First-principles data

AgCl6FeK2 (space group No. 14) / r²SCAN + SOC / orbital contribution to the Fe magnetic moment with spins oriented along [1 0 0.07]: 0.027 μB / Fe orbital magnetic moment (spin quantization axis along b): 0.028 μB
AlCr6Sn (space group No. 148) / r²SCAN + SOC / m_orb(Cr) for M ∥ c: -0.010 μB / Cr orbital magnetic moment (spin quantization axis along a): -0.011 μB
CoNi5Pt6 (space group No. 65) / r²SCAN + SOC / Co orbital magnetic moment (spin quantization axis along a): 0.067 μB
Co2YZnZr (space group No. 44) / r²SCAN + SOC / m_orb(Zr) for M ∥ c: -0.002 μB / Zr orbital magnetic moment (spin quantization axis along b): -0.001 μB
Ba2MnSbO6 (space group I4/mmm) / r²SCAN + SOC / m_orb(Mn) for M ∥ c: -0.025 μB / Mn orbital magnetic moment (spin quantization axis along a): -0.004 μB
Co2La2SiSn (space group No. 99) / r²SCAN + SOC / m_orb(Si) for M ∥ c: -0.002 μB / Si orbital magnetic moment (spin quantization axis along a): 0.002 μB
Zr2Mn3Ga (space group R-3m) / r²SCAN + SOC / orbital contribution to the Zr magnetic moment with spins oriented along [−0.10 0.10 1]: -0.005 μB / Zr orbital magnetic moment (spin quantization axis along [110]): -0.011 μB
CoPd2Ta (space group No. 38) / r²SCAN + SOC / orbital contribution to the Co magnetic moment with spins oriented along [0 1 −0.12]: 0.084 μB
HfVAl (space group Imma) / r²SCAN + SOC / V orbital magnetic moment (spin quantization axis along a): -0.084 μB
Rh4VZn3 (space group No. 47) / r²SCAN + SOC / V orbital magnetic moment (spin quantization axis along a): 0.005 μB
BaMnMoO6 (space group No. 149) / r²SCAN + SOC / m_orb(Mn) for M ∥ c: -0.014 μB / Mn orbital magnetic moment (spin quantization axis along [1 −1 0]): -0.016 μB
CrPdTi2 (space group No. 123) / r²SCAN + SOC / Cr orbital magnetic moment (spin quantization axis along a): -0.003 μB
MnNaO7P2 (space group No. 4) / r²SCAN + SOC / orbital contribution to the Mn magnetic moment with spins oriented along [1 0 0.93]: -0.018 μB / Mn orbital magnetic moment (spin quantization axis along b): -0.012 μB
CMn2Ni4Zn2 (space group No. 139) / r²SCAN + SOC / m_orb(Mn) for M ∥ c: 0.016 μB / m_orb(Ni) for M ∥ c: 0.024 μB / m_orb(C) for M ∥ c: 0.007 μB / Mn orbital magnetic moment (spin quantization axis along a): 0.012 μB
Cl6MgMnPb (space group No. 163) / r²SCAN + SOC / m_orb(Mn) for M ∥ c: 0.005 μB / Mn orbital magnetic moment (spin quantization axis along [1 −1 0]): 0.005 μB
Ca3Ge4Mn4 (space group No. 217) / r²SCAN + SOC / Mn orbital magnetic moment (spin quantization axis along b): 0.011 μB / Mn orbital magnetic moment (spin quantization axis along a): 0.014 μB
Ti4FeRu (space group Amm2) / r²SCAN + SOC / m_orb(Fe) for M ∥ c: 0.024 μB / Fe orbital magnetic moment (spin quantization axis along b): 0.023 μB
Al4FePd3 (space group No. 123) / r²SCAN + SOC / m_orb(Fe) for M ∥ c: 0.032 μB / Fe orbital magnetic moment (spin quantization axis along a): 0.040 μB
Co2Ir (space group Cmcm) / r²SCAN + SOC / m_orb(Ir) for M ∥ c: 0.094 μB / Ir orbital magnetic moment (spin quantization axis along b): 0.083 μB
Fe7B3 (space group P63mc) / r²SCAN + SOC / m_orb(B) for M ∥ c: -0.002 μB / B orbital magnetic moment (spin quantization axis along a): -0.002 μB
AgCrHfS4 (space group Cm) / r²SCAN + SOC / Cr orbital magnetic moment (spin quantization axis along b): -0.019 μB / orbital contribution to the Cr magnetic moment with spins oriented along [1 0 0.28]: -0.019 μB
AgCrGeS3 (space group Cmcm) / r²SCAN + SOC / Cr orbital magnetic moment (spin quantization axis along a): -0.020 μB / Cr orbital magnetic moment (spin quantization axis along b): -0.019 μB
FeNiPd (space group C2/m) / r²SCAN + SOC / orbital contribution to the Fe magnetic moment with spins oriented along [1 0 0.43]: 0.063 μB / orbital contribution to the Ni magnetic moment with spins oriented along [1 0 0.43]: 0.064 μB / orbital contribution to the Pd magnetic moment with spins oriented along [1 0 0.43]: 0.027 μB / orbital contribution to the Fe magnetic moment with spins oriented along [0.04 0 1]: 0.049 μB / orbital contribution to the Ni magnetic moment with spins oriented along [0.04 0 1]: 0.047 μB / orbital contribution to the Pd magnetic moment with spins oriented along [0.04 0 1]: 0.021 μB
Al5Fe (space group No. 140) / r²SCAN + SOC / m_orb(Fe) for M ∥ c: 0.035 μB / Fe orbital magnetic moment (spin quantization axis along a): 0.042 μB
GaNi6Pt (space group No. 187) / r²SCAN + SOC / m_orb(Ga) for M ∥ c: -0.003 μB / Ga orbital magnetic moment (spin quantization axis along a): -0.002 μB
FeIrNbPt (space group No. 119) / r²SCAN + SOC / m_orb(Nb) for M ∥ c: 0.013 μB / m_orb(Ir) for M ∥ c: 0.027 μB / m_orb(Pt) for M ∥ c: 0.010 μB / Nb orbital magnetic moment (spin quantization axis along a): -0.010 μB / Fe orbital magnetic moment (spin quantization axis along a): 0.063 μB
IrNi4Rh3 (space group No. 12) / r²SCAN + SOC / orbital contribution to the Ir magnetic moment with spins oriented along [1 0 0.48]: 0.085 μB / Ir orbital magnetic moment (spin quantization axis along b): 0.134 μB
CrNi2Pd6 (space group No. 12) / r²SCAN + SOC / Cr orbital magnetic moment (spin quantization axis along b): 0.023 μB / orbital contribution to the Cr magnetic moment with spins oriented along [0.61 0 1]: 0.026 μB / orbital contribution to the Ni magnetic moment with spins oriented along [0.61 0 1]: 0.079 μB
O4TaV (space group No. 12) / r²SCAN + SOC / orbital contribution to the Ta magnetic moment with spins oriented along [−0.32 −0.21 1]: -0.005 μB / orbital contribution to the V magnetic moment with spins oriented along [−0.32 −0.21 1]: -0.042 μB / orbital contribution to the Ta magnetic moment with spins oriented along [−0.02 1 0.03]: -0.006 μB / orbital contribution to the V magnetic moment with spins oriented along [−0.02 1 0.03]: -0.048 μB
Ir2NiV (space group No. 123) / r²SCAN + SOC / m_orb(Ni) for M ∥ c: 0.015 μB / m_orb(Ir) for M ∥ c: 0.035 μB / V orbital magnetic moment (spin quantization axis along a): -0.010 μB / Ni orbital magnetic moment (spin quantization axis along a): -0.002 μB / Ir orbital magnetic moment (spin quantization axis along a): 0.044 μB
Cu2MnSnTe3S (space group Cm) / r²SCAN + SOC / orbital contribution to the Mn magnetic moment with spins oriented along [0.48 −0.14 1]: 0.022 μB / orbital contribution to the Mn magnetic moment with spins oriented along [0.39 1 0.30]: 0.020 μB
Ga2MnV (space group No. 123) / r²SCAN + SOC / m_orb(Mn) for M ∥ c: 0.016 μB / Mn orbital magnetic moment (spin quantization axis along a): 0.012 μB